DFT results

BeSrI$_4$ (space group Pnna) / HSE06 / theoretical band gap: 4.52 eV